{"compound": "AlCdGaTi", "space_group": "Pmmm", "system": "1/1 superlattice", "method": "HSE06", "bulk modulus [GPa]": 104}
{"compound": "GaInZr2", "space_group": "Cmmm", "method": "MACE-MPA-0 (machine-learned potential)", "bulk modulus [GPa]": 99}
{"compound": "AlFe4GaNi2", "space_group": "P-4m2", "system": "1/1 superlattice", "method": "PET-OMat-S (machine-learned potential)", "bulk modulus [GPa]": 167}
{"compound": "HNbSe2", "space_group": "R3m", "method": "SevenNet-0+D3(BJ) (machine-learned potential)", "bulk modulus [GPa]": 75}
{"compound": "HfNbSSeTe2", "space_group": "P3m1", "system": "2/2 superlattice", "method": "r2SCAN+rVV10", "bulk modulus [GPa]": 33}
{"compound": "MoPd2", "space_group": "I4/mmm", "method": "EAM (force field)", "bulk modulus [GPa]": 138}
{"compound": "NbVCrAl", "space_group": "Ama2", "method": "SevenNet-0 (machine-learned potential)", "bulk modulus [GPa]": 180}
{"compound": "AsCaPRb2Sr", "space_group": "Pmm2", "system": "1/1 superlattice", "method": "r²SCAN", "bulk modulus [GPa]": 22}